DFT results

| Formula | Symmetry | System | Theory | Magnetic moment per atom [μ_B/atom] |
|---|---|---|---|---|
| AlMn₂Sb | P2₁ | - | GGA-PBEsol | 1.04 |
| Mn2AsP2 | P63/mmc | on the lattice of Mn2SbP2 | rev-vdW-DF2 | 0.79 |